First-principles data

With rVV10, we obtain for the tetragonal Ni2Ir (001) surface in I4/mmm (film thickness 10.3 Å) (remark: doubtful: it includes the strain energy of another functional's geometry) a surface energy γ of 2.37 J/m^2.